Calculations on the band of the symmetric Si-H stretch of SiH3 bonded to Ge (mixed with the antisymmetric Si-H stretch of SiH3 bonded to Si; 2 modes per cell) at the reacting site after the step Si2H6(g) → SiH3* + SiH3* (at neighbouring atoms of two dimers in one row (bare Si and bare Ge)) on otherwise H-covered Si(001)-2×1 (2.4 nm² cell) with DFT-PBEsol (remark: the product may have lower forms) yield a harmonic wavenumber (intensity-weighted mean) of 2135 cm-1.
Calculations on the (C$_{\mathrm{Si}}$ + B$_{\mathrm{Si}}$) complex in low quartz (SiO$_{2}$) (charge 0, C1 symmetry, local vibrational mode: the 3rd highest of 6) with PBEsol at r2SCAN's lattice (remark: its lab check passed, but had no case like this) yield a harmonic wavenumber of 1330 cm-1.
With DFT-r2SCAN, we obtain for interstitial Si in 4H-SiC in P63mc (4H polytype, charge -2, C1 symmetry, local vibrational mode: the highest of 4 found about its light atoms, mostly of atoms other than the defect's Si) (remark: further local modes may be missing; may lie within the host's longitudinal optical band) a harmonic wavenumber of 976 cm-1.
With rev-vdW-DF2, we obtain for the band of the bend of OH bonded to two Hf (mixed with the W-O stretch of O bonded to W; the highest in wavenumber of 4 such; one mode per cell) at the reacting site after the step O-H* + WF6 → O-WF5* + HF on hydroxylated monoclinic HfO2(-111), with 2.3 terminal OH and 2.3 bridging OH per nm² (1.3 nm² cell) (remark: such values missed their lab check in r2SCAN+rVV10; the product may have lower forms) a harmonic wavenumber of 999 cm-1.
With rev-vdW-DF2, we obtain for the band of the rock of CH3 bonded to Si (2 modes per cell) at the reacting site after the step N-H* + SiMe2(NMe2)2 → N-SiMe(NMe2)2* + CH4 on NH$_{2}$/NH-terminated β-Si$_{3}$N$_{4}$(0001) (6.0 NH$_{2}$ nm⁻², 6.0 NH nm⁻²) (cell covering 1.5 square nanometres) (remark: such values missed their lab check in r2SCAN+rVV10; the product may have lower forms) a harmonic wavenumber (intensity-weighted mean) of 794 cm-1.
Calculations on the band of the antisymmetric Mo-O stretch of O bonded to Mo (one mode per cell) at the reacting site after the step C-H* + MoO2Cl2 → C-MoO2Cl* + HCl on diamond(111), with one H on each top C atom (0.9 nm² cell) with r2SCAN+rVV10 (remark: the product may have lower forms) yield a harmonic wavenumber of 977 cm-1 and a harmonic wavenumber with D in place of H of 977 cm-1.
With rev-vdW-DF2, we obtain for the band of the rock of CH3 bonded to O (6 modes per cell) at the reacting site after the step O-H* + Hf(OMe)4 → O-Hf(OMe)3* + MeOH on surface-hydroxylated α-Al$_{2}$O$_{3}$(0001) with bridge-bonded OH at an areal density of 15.3 nm⁻² (cell covering 1.4 square nanometres) (remark: such values missed their lab check in r2SCAN+rVV10; the product may have lower forms) a harmonic wavenumber (intensity-weighted mean) of 1141 cm-1.
Calculations on the (H$_{\mathrm{i}}$ + Sr$_{\mathrm{Hf}}$) complex in ordered Hf$_{0.5}$Zr$_{0.5}$O$_{2}$ in Pc, #7 (polar orthorhombic phase, Hf and Zr in alternate (001) planes, charge -1, C1 symmetry, local vibrational mode: the 2nd highest of 2, a bend or wag of H across its bond to O) with PBEsol at r2SCAN's lattice yield a harmonic wavenumber of 928 cm-1.
Calculations on the (H$_{\mathrm{i}}$ + H$_{\mathrm{i}}$) complex in Cu$_{2}$O in Pn$\bar{3}$m, #224 (charge 0, C1 symmetry, local vibrational mode: the 4th highest of 6 found about its light atoms, a bend or wag of H across its bond to O) with DFT-r2SCAN (remark: the structure may be metastable in r2SCAN; the defect has a further local mode, which wasn't calculated) yield a harmonic wavenumber of 925 cm-1 and a harmonic wavenumber (¹⁸O in place of ¹⁶O at an O 0.98 Å from the defect's H) of 923 cm-1.
With DFT-PBEsol, we obtain for the band of the bend of NH bonded to Al and Si (mixed with the Al-N stretch of NH bonded to Al and Si; symmetric Si-C stretch of CH3 bonded to Si; the lower in wavenumber of 2 such; one mode per cell) at the reacting site after the step N-H* + SiMe3(NMe2) → N-SiMe3* + HNMe2 on (10$\bar{1}$0) surface of AlN with one NH$_{2}$ group bonded to each outermost aluminum and one hydrogen atom to each outermost nitrogen (cell covering 0.9 square nanometres) (remark: the product may have lower forms; less sure, as it couples to atoms that were held) a harmonic wavenumber of 535 cm-1.
Calculations on the (H$_{\mathrm{i}}$ + N$_{\mathrm{S}}$) complex in 2H-MoS$_{2}$ in P6$_{3}$/mmc, #194 (2H polytype, at the measured lattice, charge 0, C3v symmetry, local vibrational mode: the 5th highest of 5, mostly of atoms other than the defect's H and N, in a phonon gap) with DFT-r2SCAN (remark: its lab check passed, but had no case like this) yield a harmonic wavenumber of 249 cm-1.
Calculations on the band of the antisymmetric Si-H stretch of SiH3 bonded to Si (4 modes per cell) at the reacting site after the step Si2H6(g) → SiH3* + SiH3* (at the two atoms of one dimer (bare Si and bare Si)) on otherwise H-terminated Si$_{0.5}$Ge$_{0.5}$(001)-(2×1) (cell covering 2.5 square nanometres) with rev-vdW-DF2 (remark: the product may have lower forms) yield a harmonic wavenumber (intensity-weighted mean) of 2140 cm-1.
With r2SCAN+rVV10, we obtain for the band of the antisymmetric Hf-N stretch of N bonded to two C and Hf (mixed with the rock of CH3 bonded to N; one mode per cell) at the reacting site after the step O-H* + Hf(NMe2)4 → O-Hf(NMe2)3* + HNMe2 on Ge(100)-2×1 saturated with one OH and one H per dimer (OH groups aligned on one side of the row) (cell covering 1.3 square nanometres) (remark: the product may have lower forms) a harmonic wavenumber of 544 cm-1 and a harmonic wavenumber with D in place of H of 483 cm-1.
Calculations on the (H$_{\mathrm{i}}$ + B$_{\mathrm{Ga}}$) complex in hexagonal GaN (charge +1, Cs symmetry, local vibrational mode: the 9th highest of 13, mostly of atoms other than the defect's H and B, in a phonon gap) with DFT-r2SCAN (remark: its lab check passed, but had no case like this) yield a harmonic wavenumber of 492 cm-1.
With HSE06 at r2SCAN's lattice, we obtain for P on In's site next to Si on In's site in zinc-blende InP in F-43m (charge +1, Cs symmetry, local vibrational mode: the highest of 10 found about its light atoms, mainly a stretch of P-Si) (remark: the defect has a further local mode, which wasn't calculated; further local modes may be missing) a harmonic wavenumber (64-site cell, one k-point) of 483 cm-1.
With DFT-PBEsol, we obtain for the band of the skeletal bend at S bonded to C and three Mo (mixed with the Mo-S stretch of S bonded to C and three Mo; skeletal bend at Mo bonded to 10 Mo and S; one mode per cell) at the reacting site after the step EtSH → SEt* + H* (EtSH dissociates at a bond to H) on bare molybdenum (110) substrate (cell covering 1.1 square nanometres) (remark: such values missed their lab check in r2SCAN+rVV10; the product may have lower forms) a harmonic wavenumber of 382 cm-1.
Calculations on gaseous NbFCl⁻ (triplet, anion of: chlorofluoroniobium) with ωB97X-D3(BJ) (remark: a ground state's spin is unsure) yield a harmonic wavenumber (mode 1 of 4 in ascending order) of 50 cm-1, a harmonic wavenumber (mode 2 of 4 in ascending order) of 53 cm-1, a harmonic wavenumber (mode 3 of 4 in ascending order) of 338 cm-1 and a harmonic wavenumber (mode 4 of 4 in ascending order) of 584 cm-1.
Calculations on gaseous SiF(SH)⁻ (doublet, anion of: fluoro(sulfanyl)silicon) with ωB97X-D3(BJ) yield a harmonic wavenumber (mode 1 of 6 in ascending order) of 159 cm-1, a harmonic wavenumber (mode 2 of 6 in ascending order) of 229 cm-1, a harmonic wavenumber (mode 3 of 6 in ascending order) of 382 cm-1, a harmonic wavenumber (mode 4 of 6 in ascending order) of 603 cm-1, a harmonic wavenumber (mode 5 of 6 in ascending order) of 681 cm-1 and a harmonic wavenumber (mode 6 of 6 in ascending order) of 2688 cm-1.
With ωB97X-D3(BJ), we obtain for gaseous LuI2⁻ (singlet, anion of: lutetium diiodide) a harmonic wavenumber (mode 1 of 4 in ascending order) of 17 cm-1, a harmonic wavenumber (mode 2 of 4 in ascending order) of 18 cm-1, a harmonic wavenumber (mode 3 of 4 in ascending order) of 122 cm-1 and a harmonic wavenumber (mode 4 of 4 in ascending order) of 181 cm-1.
Calculations on gaseous Au(N2)⁻ (singlet, anion of: (dinitrogen)gold) with ωB97X-D3(BJ) yield a harmonic wavenumber (mode 1 of 3 in ascending order) of 31 cm-1, a harmonic wavenumber (mode 2 of 3 in ascending order) of 72 cm-1 and a harmonic wavenumber (mode 3 of 3 in ascending order) of 2496 cm-1.
Calculations on interstitial N in bixbyite In2O3 in Ia-3 (charge 0, C1 symmetry, local vibrational mode: the 2nd highest of 3, an asymmetric In-N-In stretch) with HSE06 at r2SCAN's lattice (remark: its lab check passed, but had no case like this; may lie within the host's longitudinal optical band) yield a harmonic wavenumber of 651 cm-1.
Calculations on gaseous PbH3 (name: lead trihydride) with ωB97X-D3(BJ) yield a harmonic wavenumber (mode 1 of 6 in ascending order) of 644 cm-1, a harmonic wavenumber (mode 2 of 6 in ascending order) of 645 cm-1, a harmonic wavenumber (mode 3 of 6 in ascending order) of 655 cm-1, a harmonic wavenumber (mode 4 of 6 in ascending order) of 1762 cm-1, a harmonic wavenumber (mode 5 of 6 in ascending order) of 1824 cm-1 and a harmonic wavenumber (mode 6 of 6 in ascending order) of 1824 cm-1.
With DFT-r2SCAN, we obtain for Al on Zn's site next to N on O's site in wurtzite ZnO in P63mc (charge 0, Cs symmetry, local vibrational mode: the 3rd highest of 9) (remark: its lab check passed, but had no case like this) a harmonic wavenumber of 651 cm-1.